Simulation summary

Q: What does r2SCAN meta-GGA give for intermetallic SrCa5 [Cm, no. 8]?
A: The resistivity–mean free path product along the worst axis is 126 ×10⁻¹⁶ Ω m² and the degree of spin polarization of the current is -58 %.

Q: What does r²SCAN + spin-orbit coupling give for barium lanthanum silver sulfide (Ba2LaAg5S6) [C2/m, no. 12]?
A: The thermopower S at 900 K (undoped, direction of third-highest electrical conductivity) is 35 μV/K.

Task: estimate the DD-RSH-CAM result for Si on Al's site in MgAl2TiO6 [R3] (site 3a at 0 0 0.21) (remark: further charges may be stable).
Answer: trap depth Ec − Et (+1/0) 1.64 eV

Q: What does r2SCAN meta-GGA give for yttrium platinum silicide (YPtSi3) [P2/m, no. 10]?
A: The principal EFG component Vzz at the Pt site is -12.3 ×10²¹ V/m² and the η of the EFG at Pt is 0.08.

Q: What does r2SCAN meta-GGA give for intermetallic LiPa2Pt3 [C2/m, no. 12]?
A: The η of the EFG at Li is 0.04.

Task: estimate the r2SCAN meta-GGA result for intermetallic LaYIr2Al [Imm2, no. 44].
Answer: principal EFG component Vzz at the Ir site -35.5 ×10²¹ V/m², η of the EFG at Ir 0.89, absolute value of the nuclear quadrupole coupling constant of iridium 700 MHz and highest ν_NQR(Ir) 394 MHz

Q: What does r2SCAN meta-GGA give for BaSrAuGeSi2 [Fmmm, no. 69]?
A: The principal EFG component Vzz at the Au site is 39.1 ×10²¹ V/m², the η of the EFG at Au is 0.24, the absolute value of the nuclear quadrupole coupling constant of gold is 518 MHz and the highest ν_NQR(Au) is 261 MHz.

Q: What does HSE06 + spin-orbit coupling give for holes in Sb2Se2S [R-3m, no. 166]?
A: The absolute Seebeck coefficient S(T = 600 K) at doping level N = 1e+21 cm⁻³ is 83 μV/K.

Task: estimate the r²SCAN+rVV10 result for a tetragonal MgSiAs2(001)/cubic AlAs(100) stack, coincidence cell 2 (remark: not checked against measurements).
Answer: conduction-band offset (MgSiAs2 minus AlAs) 0.01 eV

Q: What does r²SCAN+rVV10 give for Rb2HgCl2F2 [I4/mmm]?
A: The absolute value of the nuclear quadrupole coupling constant of mercury is 152 MHz and the highest ν_NQR(Hg) is 76.0 MHz.

Task: estimate the HSE06 hybrid DFT result for potassium chromium titanium oxide (KCr2TiO8) [C2/m, no. 12].
Answer: calculated VBM–CBM gap 0.30 eV

Task: estimate the r2SCAN meta-GGA result for Cs3B6H12S4Br [P6_3mc, no. 186] (temp. 300 K).
Answer: % of heat-carrying phonon scattering from 4ph processes 11 and coherences' conductivity κC as a percentage of total lattice thermal conductivity 24